First-principles data

1. saddle point for the gas-phase WOCl3F + HF → WOCl2F2 + HCl protonolysis reaction, singlet PES: ωB97X-D3(BJ) H-Cl distance (forming bond) 1.60 Å, H-Cl Mayer bond order (forming bond) 0.45
2. saddle point for the gas-phase RuCl4 + N2H4 → Ru(NH2NH)Cl3 + HCl protonolysis reaction, singlet PES: ωB97X-D3(BJ) (remark: spin-contaminated) H-Cl distance (forming bond) 1.46 Å, H-Cl Mayer bond order (forming bond) 0.66
3. saddle point for the gas-phase RuHCl3 + H2 → RuH2Cl2 + HCl protonolysis reaction, singlet PES: ωB97X-D3(BJ) H-Cl distance (forming bond) 1.55 Å, H-Cl Mayer bond order (forming bond) 0.42
4. saddle point for the gas-phase ZrCl4 + HBr → ZrBrCl3 + HCl protonolysis reaction, singlet PES: ωB97X-D3(BJ) H-Cl distance (forming bond) 1.55 Å, H-Cl Mayer bond order (forming bond) 0.44
5. saddle point for the gas-phase MoO(CH3O)3Cl + CH3OH → MoO(CH3O)4 + HCl protonolysis reaction, singlet PES: ωB97X-D3(BJ) H-Cl distance (forming bond) 1.41 Å, H-Cl Mayer bond order (forming bond) 0.72
6. encounter complex in the gas-phase protolytic reaction of RhH2Cl with H2 yielding RhH3 and HCl, total electron spin 0: ωB97X-D3(BJ) H-Cl distance (bond that the reaction forms) 3.86 Å, H-Cl Mayer bond order (bond that the reaction forms) 0.03
7. reactant complex of the gas-phase addition Ta((CH3)3CN)(N(CH3)2)3 + HCl → Ta((CH3)3CNH)(N(CH3)2)3Cl, total electron spin 0: ωB97X-D3(BJ) H-Cl distance (bond that the reaction breaks) 1.43 Å, H-Cl Mayer bond order (bond that the reaction breaks) 0.70, Ta-Cl distance (bond that the reaction forms) 3.66 Å, Ta-Cl Mayer bond order (bond that the reaction forms) 0.13, H-N distance (bond that the reaction forms) 1.51 Å, H-N Mayer bond order (bond that the reaction forms) 0.20
8. saddle point for the gas-phase ReCl5 + SiH4 → Re(SiH3)Cl4 + HCl silylation reaction, on the triplet potential energy surface: ωB97X-D3(BJ) H-Cl distance (forming bond) 1.56 Å, H-Cl Mayer bond order (forming bond) 0.43